Simulation summary

| Compound | Space group | System | Theory | Result | measured |
|---|---|---|---|---|---|
| Co7Si | Im-3m, #229 | - | r2SCAN | crystal density 8.35 g cm⁻³; formation energy with respect to competing phases 10 meV atom⁻¹; cohesive energy 4.83 eV/atom; D(E_F) 0.77 per eV per atom | - |
| AlTi2N3 | R3m, #160 | - | r2SCAN | crystal density 4.48 g cm⁻³; formation energy with respect to competing phases 144 meV atom⁻¹; cohesive energy 6.25 eV/atom; D(E_F) 0.24 per eV per atom | - |
| Ni2CoMoO6 | P2/c, #13 | - | r2SCAN+U | crystal density 5.62 g cm⁻³; formation energy with respect to competing phases 99 meV atom⁻¹ | - |
| Cs35Au36 | P-6m2, #187 | - | r2SCAN | crystal density 6.71 g cm⁻³; formation energy with respect to competing phases 13 meV atom⁻¹; cohesive energy 2.42 eV/atom; D(E_F) 0.30 per eV per atom | - |
| Ta3Sb4 | C2/m, #12 | - | r2SCAN+rVV10 | crystal density 11.51 g cm⁻³; formation energy with respect to competing phases 157 meV atom⁻¹; cohesive energy 5.23 eV/atom; D(E_F) 0.39 per eV per atom | - |
| Zn4PF5 | P2, #3 | spin-restricted | r2SCAN+rVV10 | crystal density 4.94 g cm⁻³; cohesive energy 3.47 eV/atom | - |
| GdIn3O6 | P-3m1, #164 | - | r2SCAN | crystal density 7.06 g cm⁻³; formation energy with respect to competing phases 129 meV atom⁻¹; cohesive energy 5.02 eV/atom | - |
| In4B | R-3 | - | r2SCAN | crystal density 6.59 g cm⁻³; cohesive energy 3.08 eV/atom; D(E_F) 0.31 per eV per atom | - |
| Y4CoSi2 | P-3, #147 | - | r2SCAN | crystal density 4.81 g cm⁻³; formation energy with respect to competing phases 51 meV atom⁻¹; cohesive energy 4.94 eV/atom; D(E_F) 0.56 per eV per atom | - |
| NiMnS2 | R-3m, #166 | - | r2SCAN+rVV10 | crystal density 4.83 g cm⁻³; formation energy with respect to competing phases 24 meV atom⁻¹; cohesive energy 4.41 eV/atom | - |
| Bi2FeTe5 | P2/m, #10 | - | r2SCAN+rVV10 | crystal density 7.54 g cm⁻³; formation energy with respect to competing phases 64 meV atom⁻¹; cohesive energy 2.96 eV/atom; D(E_F) 0.08 per eV per atom | - |
| Co3FeF12 | P-1, #2 | - | r2SCAN+U | crystal density 3.36 g cm⁻³; formation energy with respect to competing phases 17 meV atom⁻¹ | - |
| PtIrBr7 | Pnma, #62 | - | r2SCAN+rVV10 | crystal density 6.49 g cm⁻³; formation energy with respect to competing phases -1 meV atom⁻¹; cohesive energy 3.03 eV/atom | - |
| Ca2TiGeO6 | P2_1/c, #14 | - | r2SCAN | crystal density 4.58 g cm⁻³; formation energy with respect to competing phases 11 meV atom⁻¹; cohesive energy 5.94 eV/atom | - |
| ZnAl2S4 | R32, #155 | - | r2SCAN | crystal density 2.16 g cm⁻³; formation energy with respect to competing phases 204 meV atom⁻¹; cohesive energy 3.92 eV/atom | ZnAl2S4 (wurtzite, P63mc): density = 2.727 g/cm³ (calculated from lattice parameters) |
| Pt3C | R-3m | - | r2SCAN | crystal density 18.69 g cm⁻³; formation energy with respect to competing phases 174 meV atom⁻¹; cohesive energy 5.99 eV/atom; D(E_F) 0.48 per eV per atom | - |
| Nb3C | C2/m, #12 | - | r2SCAN | crystal density 7.87 g cm⁻³; formation energy with respect to competing phases 106 meV atom⁻¹; cohesive energy 7.07 eV/atom; D(E_F) 0.53 per eV per atom | - |
| orthorhombic CaMoO3 | - | - | vdW-DF3-opt2 | crystal density 5.22 g cm⁻³; formation energy with respect to competing phases 45 meV atom⁻¹; D(E_F) 0.55 per eV per atom | density = 5.171 g/cm³ (perovskite type, X-ray cell volume) |
| FeInHf2O6 | Pca2_1, #29 | - | r2SCAN+U | crystal density 7.59 g cm⁻³; formation energy with respect to competing phases 74 meV atom⁻¹ | - |
| Ta4Zn3 | P6/mmm, #191 | spin-restricted | r2SCAN | crystal density 13.73 g cm⁻³; cohesive energy 5.31 eV/atom; D(E_F) 0.369 per eV per atom | - |
| AuSbO2 | P21/c | - | r2SCAN+rVV10 | crystal density 9.87 g cm⁻³; formation energy with respect to competing phases 91 meV atom⁻¹; cohesive energy 4.16 eV/atom; D(E_F) 0.10 per eV per atom | - |
| La3ZrN4 | P2/c | - | r2SCAN | crystal density 7.07 g cm⁻³; formation energy with respect to competing phases 34 meV atom⁻¹; cohesive energy 6.19 eV/atom; D(E_F) 0.20 per eV per atom | - |
| BiPtS3 | C2/m | - | r2SCAN+rVV10 | crystal density 7.39 g cm⁻³; formation energy with respect to competing phases 118 meV atom⁻¹; cohesive energy 3.93 eV/atom | - |
| HfAl3Si | Pmmm, #47 | - | r2SCAN | crystal density 5.68 g cm⁻³; formation energy with respect to competing phases 34 meV atom⁻¹; cohesive energy 4.68 eV/atom; D(E_F) 0.26 per eV per atom | - |